Calculated properties

## hexagonal GeO2, N-Al pair (NO–AlGe), charge +1, C1 symmetry, local vibrational mode: the highest of 5 found about its light atoms, mainly a stretch of O-N
r2SCAN results
remark: its lab check passed, but had no case like this
Δω_harm (¹⁴N → ¹⁵N at the defect N): -22.2 cm⁻¹
harmonic isotopic shift on replacing ¹⁶O with ¹⁸O at a site 1.34 Å from the defect's N: -27.0 cm⁻¹